First-principles data

Si(100)(2×1)-Cl, one Cl atop each dimer atom, etch step (*Ge)2SiCl2 + Cl2(g) → (*Ge)SiCl3 + *GeCl (Cl2 breaking the Si-Ge back bond; once the site has reacted with 1 Cl2; Ge in place of three of the site's Si neighbours), in-plane supercell area: 1.18 nm2
functional: r2SCAN+rVV10
remark: includes the strain of a crowded layer
interatomic Si-Cl distance in the activated complex (bond made by the reaction): 4.49 Å
interatomic Ge-Cl distance in the activated complex (bond made by the reaction): 3.05 Å
Cl-Cl distance at the transition state, a bond that the reaction breaks: 2.05 Å
interatomic Si-Ge distance in the activated complex (bond cleaved by the reaction): 2.59 Å
lower bound on the imaginary frequency of the transition state: 58 cm-1